Simulation summary

When orthorhombic Au6RhMg5 (space group Immm) is calculated with r2SCAN meta-GGA (remark: metallic, and in good metals electrons carry most of the heat), the B/G is 4.25, the longitudinal wave speed cL is 3.50 km s⁻¹, the transverse speed of sound is 1.48 km s⁻¹, the average speed of sound is 1.67 km s⁻¹, the Debye temperature (ΘD) is 194 K and the κph,min is 0.54 W/m·K.

When Y5Rh4Sn (space group P4/mmm) is calculated with r2SCAN meta-GGA (remark: metallic, and in good metals electrons carry most of the heat), the B/G is 2.68, the longitudinal wave speed cL is 4.37 km s⁻¹, the transverse speed of sound is 2.18 km s⁻¹, the average speed of sound is 2.45 km s⁻¹, the Debye temperature (ΘD) is 263 K and the κph,min is 0.63 W/m·K.

When tetragonal Ga3RhCo2 (space group P4/mmm) is calculated with r2SCAN meta-GGA (remark: metallic, and in good metals electrons carry most of the heat), the B/G is 2.12, the longitudinal wave speed cL is 5.72 km s⁻¹, the transverse speed of sound is 3.08 km s⁻¹, the average speed of sound is 3.44 km s⁻¹, the Debye temperature (ΘD) is 444 K and the κph,min is 1.2 W/m·K.

When orthorhombic Mo2HoKO8 (space group Pbcn) is calculated with r2SCAN meta-GGA, the B/G is 1.98, the longitudinal wave speed cL is 3.60 km s⁻¹, the transverse speed of sound is 1.98 km s⁻¹, the average speed of sound is 2.21 km s⁻¹, the Debye temperature (ΘD) is 264 K and the κph,min is 0.68 W/m·K.